compound & space group & system & method & result \\
\hline
Zn2InO4 & P2/m & - & DFT (r2SCAN) & largest site-resolved magnetic moment 0.57 μ_B; saturation magnetisation μ_0M_s 0.00 T; magnetic energy difference ΔE = E$_{other}$ − E$_{FM}$ (lowest-energy other order) -7 meV per magnetic atom \\
triclinic RhSiSb & P1 & - & r2SCAN+rVV10 & V/N 19 A^3/atom \\
YVO4 & P4/nbm & (111) surface & DFT (r2SCAN) & γ$_{surf}$ 0.8 J m⁻² \\
monoclinic MoNb$_{6}$Ta$_{3}$ & P2$_{1}$/m & - & DFT (r2SCAN) & ΔE$_{f}$ 0.0 eV per atom \\